{"formula": "GaAs", "sg": "F-43m", "case": "Au on Ga's site at the Ga core of the 90° Shockley partial, Burgers vector 1/6⟨112⟩, line along ⟨110⟩, glide plane (111), core structure: glide set, with the double-period reconstruction, one defect per 16.0 Å of line", "xc": "r2SCAN meta-GGA", "remark": "this method missed its lab check in Si", "defect–dislocation interaction energy at EF = Eg/2 above the VBM, attraction counted as positive, charge 0 at the core and -1 in bulk [eV]": 1.30, "segregation energy to the dislocation for charge state +1, sign chosen so that positive means attraction [eV]": 1.69, "segregation energy to the dislocation for charge state 0, sign chosen so that positive means attraction [eV]": 1.51}
{"formula": "dimerized Ge(100) slab (2×1 reconstruction, one terminal H per dimer atom)", "case": "band of the symmetric C-H stretch of CH3 bonded to C (one mode per cell) at the reacting site after the step Ge-H* + Hf(NEtMe)4 → Ge-NEtMe* + HfH(NEtMe)3, computational cell 1.3 nm² in area", "xc": "rev-vdW-DF2", "remark": "the product may have lower forms", "mean length of the bonds involved in the stretch [angstrom]": 1.102}
{"formula": "rocksalt MgO", "case": "Pb replacing Mg, charge state +2, free-carrier scattering neglected", "xc": "r2SCAN + T-matrix and Boltzmann transport", "remark": "this method missed its lab check on dopants that give free carriers; the defect's scattering is probably a little low", "κL at room temperature with 1 × 10¹⁷ defects/cm³ [W m⁻¹ K⁻¹]": 53.7, "lattice thermal conductivity at room temperature for a defect concentration of 1 × 10¹⁸ cm⁻³ [W m⁻¹ K⁻¹]": 53.2, "300 K lattice thermal conductivity at a defect density of 1E19 cm-3 [W m⁻¹ K⁻¹]": 49.6, "lattice heat conductivity for 1 × 10²⁰ defects per cubic centimetre at room temperature [W m⁻¹ K⁻¹]": 34.2, "phonon heat conductivity for 1 × 10²¹ defects per cubic centimeter at room temperature [W m⁻¹ K⁻¹]": 12.2}
{"formula": "amorphous indium gallium zinc oxide with an atomic ratio of In:Ga:Zn = 4:1:1", "case": "Ga atom (bonded to 4 O; to 5 O without the defect; 2.95 Å from the defect) at an O vacancy with one H 4.2 Å away (charge -1; as H on metal; the missing O was bonded to 1 In and 2 Ga; the metals nearest to the vacant site are Zn at 1.7 Å, In at 1.8 Å, In at 2.3 Å, In at 2.4 Å and Ga at 3.5 Å)", "xc": "LAK on r2SCAN geometries", "remark": "such values missed their lab check; a learned potential made the glass; metals trap two of the electrons, and in HSE06 such forms are almost never as stable as charge +1", "⁷¹Ga quadrupole coupling constant (C_Q) [MHz]": 22.8}
{"formula": "the aqueous oxidation of the Ge-H bond of Ge(SiH3)3-H (a cluster model of SiGe) by H2O2 with HF", "case": "3 further explicit waters, etchant at 1 mol/L, its parts already together, one-step oxidation", "xc": "ωB97M-V/SMD//B3LYP-D4", "remark": "this method missed its lab check; probably too high, as this functional overestimates saddles with a long O-O bond", "electronic energy of the transition state relative to the separated reactants (Ge-O forms, H-O forms, Ge-H breaks, O-O breaks and H transfer) [kJ/mol]": 106.4}
{"formula": "α-cristobalite SiO2(101) with 4.9 single silanols per nm²", "case": "band of the O-H stretch of OH bonded to Si (one mode per cell) at the reacting site before the step O-SiMe3* + SiCl4 → O-SiCl3* + SiMe3Cl (earlier: SiMe3(NMe2) binds at O-H and loses NMe2 as HNMe2), 1.6 nm² cell", "xc": "rev-vdW-DF2", "mean length of the bonds involved in the stretch [angstrom]": 0.974}
{"formula": "SiH2Cl2 on GaN(10-10) with each top-layer Ga capped by one F and each top-layer N by one H", "case": "coverage 1.01 per nm², reacted: split into SiH2FCl (with F from the surface, unbound) and Cl (on Ga), 1 Si-Cl bond opened", "xc": "ωB97M-V//r2SCAN+rVV10", "remark": "not checked against measurements; other products may be lower", "reactive adsorption energy relative to the gas-phase molecule (negative = exothermic) [eV]": -1.43}
{"formula": "monoclinic HfO2", "case": "complex formed by an O vacancy and S replacing O, charge +1, spin 1/2, on the O site with 3 Hf at a mean 2.08 Å and the O site with 3 Hf at a mean 2.08 Å, about C1 symmetry, nucleus: O with 4 Hf at 2.10 to 2.29 Å, 2.15 Å from the atom with the most spin", "xc": "r2SCAN on HSE06 geometries", "remark": "in a test radical the isotropic part was over 25% off the all-electron value", "isotropic hyperfine interaction with the oxygen-17 nucleus [MHz]": -10.9, "anisotropic part b of the ¹⁷O hyperfine interaction (A∥ = a_iso + 2b) [MHz]": -4.25}